| compound | symmetry | method | energy liberated on incorporation of O2 [eV per molecule] | relative mass taken up as O2 in the first step [%] |
|---|---|---|---|---|
| DySb2Zn | P4/nmm | DFT-r2SCAN | 9.65 | 3.4 |
| marcasite-type RuTe2 | Pnnm | r²SCAN+rVV10 | 3.06 | 26.9 |